the gas-phase reaction PH2Et → PH3 + C2H4 was studied in transition-state theory on ωB97M-V//PBE0-D3(BJ) (remark: not checked against measurements), where its log10 of the high-pressure rate constant in s⁻¹ (200 °C) equals -20.1, its log10 of the high-pressure rate constant in s⁻¹ (300 °C) equals -14.2 and its log10 of the high-pressure rate constant in s⁻¹ (400 °C) equals -10.0.
An O atom (bonded to 1 In and 2 Ga; 2.93 Å from the defect) at an O vacancy holding one H (charge +1; as H on metal; the missing O was bonded to 1 In and 2 Ga; nearest metals Ga at 2.1 Å, Ga at 2.5 Å, In at 3.1 Å, Ga at 3.2 Å and Ga at 3.6 Å) in amorphous indium-gallium oxide (2:1 In:Ga) was studied in r²SCAN (remark: not checked against measurements; a learned potential made the glass; without the cell's charged background, about 0.2 eV higher per unit of positive charge; with the core hole its sign may differ), where its initial-state O 1s binding-energy shift (relative to its element's mean in the defect-free film) equals 0.55 eV and its initial-state O 1s binding-energy shift (relative to the same atom without the defect) equals 0.11 eV.
Within RPBE//rev-vdW-DF2, the loss of one H atom from adsorbed BHCl to the Ni(111) surface, leaving BCl* and H* (remark: not checked against measurements) is found to have a reaction energy (each species adsorbed separately) of -0.37 eV.
Within r2SCAN+rVV10, a shorted capacitor of polar (Pca21) ZrO2 (001) between N-ended MoN(0001) electrodes (8 cation planes thick, NiAs-type MoN strained to fit the film, abrupt single-domain model, polarization counted from cubic fluorite, at the interface that the polarization points toward) (remark: not checked against measurements; the electrode is strained by up to 7.6%; an electrode reconstructed; the film reconstructed here) is found to have an areal density of contacts from the film's Zr to the electrode's Mo of 22.5 per nm², a shortest length of contacts from the film's Zr to the electrode's Mo of 3.23 Å and a mean length of contacts from the film's Zr to the electrode's Mo of 3.55 Å.